DFT results

α-cristobalite SiO2(101), θ(F) = 4.9 nm⁻², ligand transfer F* + CH3COOH → CH3COO* + HF, which hands CH3COO to a top Si atom (originally bonded to 3 O and 1 F), simulation cell with a 1.63 nm² cross-section parallel to the surface; r²SCAN+rVV10; q_Bader(Si, reacting atom) at the TS: 3.36 e; q_Bader(F, reacting atom) at the TS: -0.79 e; q_Bader(H, reacting atom) at the TS: 0.71 e
NH2/NH-terminated β-Si3N4(0001) (6.0 NH2/nm², 6.0 NH/nm²), etch step (*N)2(*NH)Si(OCH3) + H2O(g) → (*N)2(*NH)Si(OH) + CH3OH(g) (H2O replacing OCH3), computational cell spanning 1.50 nm² in the surface plane; r²SCAN+rVV10 (remark: charges from the smooth valence density); QTAIM charge of the reacting Si atom in the transition state: 3.06 e; QTAIM charge of the reacting H atom in the transition state: 0.65 e